Within DFT-HSE06, In2Al2P3As [P-4m2] (+3% uniaxial strain along [110], other dimensions held) (remark: without LO-TO splitting) is found to have a highest optical phonon frequency at Γ of 410 cm-1.
MgZrPdAg [F-43m] was studied in DFT-PBEsol (remark: without LO-TO splitting), where its highest optical phonon frequency at Γ equals 251 cm-1.
Within DFT-HSE06, Sr₄GeS₅ [I4] (remark: without LO-TO splitting) is found to have a highest optical phonon frequency at Γ of 279 cm-1.
Within SevenNet-0 (machine-learned potential), LaNb₂Ru₃ [P4/mmm] (+2.4% biaxial strain in the (100) plane, other dimensions held) (remark: without LO-TO splitting) is found to have a highest optical phonon frequency at Γ of 185 cm-1.
ordered SnS₀.₂₅Se₀.₅Te₀.₂₅ [Cmmm] was studied in DFT (LDA) (remark: without LO-TO splitting), where its highest optical phonon frequency at Γ equals 163 cm-1.
Sc₂MoAl₅ [I4mm] was studied in PET-OMat-S (machine-learned potential) (remark: without LO-TO splitting), where its highest optical phonon frequency at Γ equals 384 cm-1.
Within DFT-PBEsol, MgC2 [C2/m] (remark: without LO-TO splitting) is found to have a highest optical phonon frequency at Γ of 1895 cm-1.
Zr₂TaRu₆Zn₃ [Cmmm] was studied in DFT-r2SCAN (remark: without LO-TO splitting), where its highest optical phonon frequency at Γ equals 240 cm-1.
Within DFT-PBEsol, B₂NP [I-42d] (remark: without LO-TO splitting) is found to have a highest optical phonon frequency at Γ of 924 cm-1.
TiSiC2 [R3m] was studied in DFT-PBEsol (remark: without LO-TO splitting), where its highest optical phonon frequency at Γ equals 755 cm-1.
Within r2SCAN+rVV10, ZrSnS₃Te [P3m1] (remark: without LO-TO splitting) is found to have a highest optical phonon frequency at Γ of 336 cm-1.
CaCdGe [P4/nmm] was studied in DFT-PBEsol (remark: without LO-TO splitting), where its highest optical phonon frequency at Γ equals 186 cm-1.
Zn₃In [I4/mmm] (on the lattice of Pd3In) was studied in MACE-MPA-0 (machine-learned potential) (remark: without LO-TO splitting), where its highest optical phonon frequency at Γ equals 178 cm-1.
ilmenite-type CoVO₃ [R-3] was studied in DFT-r2SCAN (remark: without LO-TO splitting), where its highest optical phonon frequency at Γ equals 609 cm-1.
BClBrI [P2₁/m] (at 1 GPa) was studied in rVV10 (remark: without LO-TO splitting), where its highest optical phonon frequency at Γ equals 839 cm-1.
ordered CaPd₂Si₀.₅Ge₀.₅Sb [Amm2] (on the lattice of Ca2Pd4SiGeAs2) was studied in DFT-r2SCAN (remark: without LO-TO splitting), where its highest optical phonon frequency at Γ equals 385 cm-1.
TiMoNiAl [F-43m] was studied in DFT-r2SCAN (remark: without LO-TO splitting), where its highest optical phonon frequency at Γ equals 325 cm-1.
Within DFT-HSE06, LaMnSbO₆ [P312] (-3% biaxial strain in the (10-10) plane) (remark: without LO-TO splitting) is found to have a highest optical phonon frequency at Γ of 732 cm-1.
Within DFT-r2SCAN, NaIn₃ [I4/mmm] (remark: without LO-TO splitting) is found to have a highest optical phonon frequency at Γ of 171 cm-1.
Ta2CrFe [Fm-3m] (+2% biaxial strain in the (001) plane) was studied in PET-OMat-S (machine-learned potential) (remark: without LO-TO splitting), where its highest optical phonon frequency at Γ equals 278 cm-1.
Within GFN1-xTB (tight binding), Al3P2As [C222] (remark: without LO-TO splitting) is found to have a highest optical phonon frequency at Γ of 405 cm-1.
Bi₂PS [R-3m] (on the lattice of Bi2AsS) was studied in PET-MAD-S 1.6 (machine-learned potential) (remark: doubtful: it relaxed to a cell whose proportions differ from the given one's by over 8%; without LO-TO splitting), where its highest optical phonon frequency at Γ equals 211 cm-1.
Within DFT-r2SCAN, In4PAsSb2 [Pmm2] (remark: without LO-TO splitting) is found to have a highest optical phonon frequency at Γ of 283 cm-1.
Within DFT-r2SCAN, NaLi₂BiI₆ [R3] (+3% biaxial strain in the (0001) plane) (remark: without LO-TO splitting) is found to have a highest optical phonon frequency at Γ of 185 cm-1.
ordered Cs₀.₇₅K₀.₂₅AgO [P1] was studied in DFT-PBEsol (remark: without LO-TO splitting), where its highest optical phonon frequency at Γ equals 521 cm-1.
Within DFT-r2SCAN, CaLa2Ir [R3m] (remark: without LO-TO splitting) is found to have a highest optical phonon frequency at Γ of 134 cm-1.
Within PET-OMat-S (machine-learned potential), MgZr₃Pt₂AuAl₂ [Amm2] (remark: without LO-TO splitting) is found to have a highest optical phonon frequency at Γ of 312 cm-1.
Within DFT-r2SCAN, NbPt2 [I4/mmm] (remark: without LO-TO splitting) is found to have a highest optical phonon frequency at Γ of 171 cm-1.
LiYCu₄ [F-43m] was studied in DFT-PBEsol (remark: without LO-TO splitting), where its highest optical phonon frequency at Γ equals 329 cm-1.
Within DFT-r2SCAN, Cs₂SeF₂Cl₄ [I4/mmm] (remark: without LO-TO splitting) is found to have a highest optical phonon frequency at Γ of 450 cm-1.
Within DFT-PBEsol, Cs₂NaInI₄ [P2/m] (+2% biaxial strain in the (001) plane) (remark: without LO-TO splitting) is found to have a highest optical phonon frequency at Γ of 105 cm-1.
Ti₃RePt₂ [P4/mmm] was studied in HISS (remark: without LO-TO splitting), where its highest optical phonon frequency at Γ equals 333 cm-1.